We ran r2SCAN on P in Cu at 600 K and found that its free energy of segregation to grain boundaries is -0.867 eV, its segregation energy at the deepest site is -1.05 eV and its volume added per dissolved atom is 1.30 Å³.
When cubic TiN(100) on β-Zr₂N₂S(0001) is calculated with r2SCAN+rVV10 with HSE06 band edges (remark: this method failed a lab check: a barrier's change between two metals on one substrate), the electron barrier is -0.0351 eV and the hole barrier is 1.47 eV.
When fluorite ThO₂(110)/cubic SrF₂(110), coincidence cell 2 is calculated with r2SCAN+rVV10 with HSE06 band edges, the valence offset (film less substrate) is 3.07 eV and the conduction offset (film less substrate) is 0.0280 eV.
We ran r2SCAN+rVV10 on AgMg(110) in contact with N-terminated ε-Fe2N-type Ta₂N(1̄21̄1) and found that its work of separation is 2.02 J/m², its work of adhesion (at most twice the metal's surface energy) is 2.02 J/m², its contact angle is 31.7 degrees and its spacing is 1.59 Å.